DFT results

crystal; symmetry; theory; Sommerfeld constant γ from r2SCAN [mJ/(mol K²)]
ScNi₃B₂; Imma, no. 74; r2SCAN with the coupling to phonons; 10.44
Ho₇S₈; Fm3̄m, no. 225; r2SCAN with the coupling to phonons; 14.37
V₂RuC; P6₃/mmc, no. 194; r2SCAN with the coupling to phonons; 11.49
Hf₂Ge; I4/mcm, no. 140; r2SCAN with the coupling to phonons; 3.92
Ta₁₃W₃; Amm2, no. 38; r2SCAN with the coupling to phonons; 69.48
Pb₂La₄Cl₃; P3̄m1, no. 164; r2SCAN with the coupling to phonons; 9.01
Pd3B; Pnma; r2SCAN with the coupling to phonons; 4.22
Sc₆GeSe₅; C2/m, no. 12; r2SCAN with the coupling to phonons; 20.10
LuPdAl; P6̄2m, no. 189; r2SCAN with the coupling to phonons; 5.66
Ba₂Ni₅Si₄; C2/m, no. 12; r2SCAN with the coupling to phonons; 17.70
ScHf5N6; C2/m; r2SCAN with the coupling to phonons; 13.11
Th3C2O; Immm; r2SCAN with the coupling to phonons; 8.86
Ho₃S₄; Cmmm, no. 65; r2SCAN with the coupling to phonons; 4.49
Ta4SiC2; Cmcm; r2SCAN with the coupling to phonons; 7.43
Hf2ZrC3; P-3m1; r2SCAN with the coupling to phonons; 2.03
Y₆CN₂; C2/m, no. 12; r2SCAN with the coupling to phonons; 14.50
MgPd; P4/mmm, no. 123; r2SCAN with the coupling to phonons; 2.55
Ca7Pd2Au2; Imm2; r2SCAN with the coupling to phonons; 13.42
Sc2Zn3Ga3; Pmmm; r2SCAN with the coupling to phonons; 9.80
Sc₃O₂N; Immm, no. 71; r2SCAN with the coupling to phonons; 6.04
Sc₅Tc₂C₇; Cmmm, no. 65; r2SCAN with the coupling to phonons; 7.68
Pd₈GaGe₂; C2/m, no. 12; r2SCAN with the coupling to phonons; 15.58
Y₂IrGa; P2₁/m, no. 11; r2SCAN with the coupling to phonons; 13.55
Nd₃B₂N₃; Cmmm, no. 65; r2SCAN with the coupling to phonons; 7.57